Calculated properties

DFT (r2SCAN) predicts that MgPd₆Sb₂ in P6̄2m, No. 189 has a resistivity–mean free path product along the worst axis of 20.5 ×10⁻¹⁶ Ω m².
DFT (r2SCAN) gives CaNi₆As₄ in P6̄m2, No. 187 a resistivity–mean free path product along the worst axis of 17.1 ×10⁻¹⁶ Ω m².
DFT (r2SCAN) predicts that LaMg₄ in I4/m, No. 87 has a resistivity–mean free path product along the worst axis of 27.0 ×10⁻¹⁶ Ω m².
DFT (r2SCAN) gives TmAu₄ in I4/m, No. 87 a resistivity–mean free path product along the worst axis of 17.0 ×10⁻¹⁶ Ω m².
DFT (r2SCAN) predicts that Zr₅TiRu₄ in P4/mmm, No. 123 has a resistivity–mean free path product along the worst axis of 37.8 ×10⁻¹⁶ Ω m².
DFT (r2SCAN) predicts that Hf2OsH2 in I4/mmm has a resistivity–mean free path product along the worst axis of 38.1 ×10⁻¹⁶ Ω m².
DFT (r2SCAN) gives ScMg4Ag5 in P4/mmm a resistivity–mean free path product along the worst axis of 16.0 ×10⁻¹⁶ Ω m².
DFT (r2SCAN) predicts that Zr₆RhZn₅ in Immm, No. 71 has a resistivity–mean free path product along the worst axis of 31.8 ×10⁻¹⁶ Ω m².
DFT (r2SCAN) gives AgMnSnSe₄ in Imma, No. 74 a resistivity–mean free path product along the worst axis of 65.5 ×10⁻¹⁶ Ω m² and a transport spin polarization Pt of 70 %.
DFT (r2SCAN) predicts that CaRh₂Ga₂ in I4/mmm, No. 139 has a resistivity–mean free path product along the worst axis of 41.6 ×10⁻¹⁶ Ω m².
r2SCAN+rVV10 predicts that Ba3TlBr in P21/m has a resistivity–mean free path product along the worst axis of 142 ×10⁻¹⁶ Ω m² and a transport spin polarization Pt of 21 %.
DFT (r2SCAN) predicts that Mg2Ge in Pnma has a resistivity–mean free path product along the worst axis of 84.2 ×10⁻¹⁶ Ω m².
DFT (r2SCAN) predicts that MgPd₉Ga₂ in P4/mmm, No. 123 has a resistivity–mean free path product along the worst axis of 11.8 ×10⁻¹⁶ Ω m².
DFT (r2SCAN) gives LaMn₂Ni₃ in P6/mmm, No. 191 a resistivity–mean free path product along the worst axis of 18.6 ×10⁻¹⁶ Ω m² and a transport spin polarization Pt of 6 %.
r2SCAN+rVV10 gives La₃SbS₂ in Immm, No. 71 a resistivity–mean free path product along the worst axis of 20.0 ×10⁻¹⁶ Ω m².
DFT (r2SCAN) gives La₅Sn₂Si in Pbam, No. 55 a resistivity–mean free path product along the worst axis of 106 ×10⁻¹⁶ Ω m² and a transport spin polarization Pt of 21 %.